DFT results

| Formula | Symmetry | expt. | Method | Electrical resistivity at 300 K [uOhm cm] |
|---|---|---|---|---|
| tetragonal Eu4Ir | I41/amd | - | DFT-PBEsol | 76.0 |
| hexagonal Zr2NiP2 | P63/mmc | - | DFT (r2SCAN) | 31.0 |
| hexagonal Sc4SeS3 | P63/mmc | - | DFT (r2SCAN) | 58.0 |
| rhombohedral ZnAl3 | R-3m | - | DFT (r2SCAN) | 3.8 |
| tetragonal ScSn2 | I41/amd | - | DFT (r2SCAN) | 31.0 |
| tetragonal Ta2Se | P4/nmm | - | PBEsol with spin–orbit coupling | 140.0 |
| tetragonal DyIr2Si2 | I4/mmm | - | DFT (r2SCAN) | 18.0 |
| hexagonal KAu5 | P6/mmm | - | PBEsol with spin–orbit coupling | 11.0 |
| tetragonal TaNb2Mo3 | P4/mmm | - | PBEsol with spin–orbit coupling | 4.6 |
| tetragonal SrAu2Si2 | I4/mmm | - | PBEsol with spin–orbit coupling | 17.0 |
| tetragonal SrRh4As2 | P42/mnm | - | DFT (r2SCAN) | 26.0 |
| hcp osmium | - | resistivity 9.5 μΩ cm (hexagonal close packed, 293 K) | PBEsol with spin–orbit coupling | 7.7 |
| Heusler Ru2TiGa | Fm-3m | - | DFT (r2SCAN) | 25.0 |
| rhombohedral ScZr2Ru4Ga | R-3m | - | DFT (r2SCAN) | 14.0 |
| tetragonal BaAg2Ge2 | I4/mmm | - | DFT (r2SCAN) | 17.0 |
| tetragonal BaIrGe3 | I4mm | - | DFT (r2SCAN) | 29.0 |
| hexagonal DyMgIn | P-62m | - | DFT (r2SCAN) | 36.0 |
| cubic ScRh2Al | Fm-3m | - | DFT (r2SCAN) | 7.4 |
| Sc3Ni6Al2 | Im-3m | - | DFT (r2SCAN) | 51.0 |
| orthorhombic CaPdAl | Pbcm | - | DFT (r2SCAN) | 19.0 |
| tetragonal Sr2Au3ZnGe4 | P-4m2 | - | DFT (r2SCAN) | 31.0 |
| Ni2Si | Pmmn | Ni2Si (orthorhombic, Pnma): resistivity 25 μΩ cm (approximate) | DFT (r2SCAN) | 12.0 |
| C40 tantalum disilicide | P6222 | resistivity 46 μΩ cm | DFT (r2SCAN) | 29.0 |
| B2 YZn | - | resistivity 30 μΩ cm (β' (ordered beta-brass type), single crystal, 298 K, approximate value) | DFT (r2SCAN) | 39.0 |
| trigonal YScPt2Ga2 | P-3m1 | - | PBEsol with spin–orbit coupling | 36.0 |
| PrOs2Si2 | I4/mmm | - | DFT (r2SCAN) | 16.0 |
| tetragonal Hf5MnZn4 | P4/mmm | - | DFT (r2SCAN) | 32.0 |
| gamma-Cu5Zn8 | - | resistivity 10.7 μΩ cm (298 K) | DFT (r2SCAN) | 6.6 |
| tetragonal La3In4Ge | I4/mcm | - | DFT (r2SCAN) | 160.0 |
| TiMnAs2 | P-3m1 | - | DFT-PBEsol | 33.0 |
| cubic Rh6SnSb | Fm-3m | - | DFT (r2SCAN) | 31.0 |
| CsCl-type ruthenium monosilicide | - | - | DFT (r2SCAN) | 4.6 |